Crystal & Case & Functional & Remark & E$_{a}$ relative to separately adsorbed reactants [eV] \\
\hline
surface step SiN(CH$_{3}$)$_{2}$* + H* → HN(CH$_{3}$)$_{2}$* + Si* over Si-terminated Mo$_{5}$Si$_{3}$(110) & - & RPBE//rev-vdW-DF2 & the saddle is only one stage's, and another may be higher; DFT didn't follow the whole path & 2.12 \\
cyclo[C(CHCH$_{2}$)CHCHCHCHCH]_ad + O_ad → cyclo[C(CHCH)CHCHCHCHCH]_ad + OH_ad on the (0001) surface of Ru & - & rev-vdW-DF2 & this method missed its lab check & 1.52 \\
reaction Rh(acac)(cod)* + H* → Rh(cod)* + Hacac* on Rh(111) & Hacac: acetylacetone (enol), acac: acetylacetonate, cod: 1,5-cyclooctadiene & RPBE//rev-vdW-DF2 & the path may rise further; a lower path, on which other bonds change too, may exist; only an estimate, as no saddle converged & 1.29 \\
F* + NH$_{3}$* → HF* + NH$_{2}$* on Al-terminated RuAl(100) & - & r2SCAN+rVV10//rev-vdW-DF2 & the same calculation in rev-vdW-DF2 missed its lab check; a lower minimum lies just before the saddle & 1.85 \\